Crystal & Symmetry & System & Theory & Average outward displacement of the defect's nearest neighbors [Å] & Displacement d_max of the most displaced host atom [Å] \\
\hline
Al₅CuNi₃Ir & P4mm, No. 99 & V_Ni× (next to 8 Al), supercell of 40 atoms & DFT-r2SCAN & -0.057 & 0.062 \\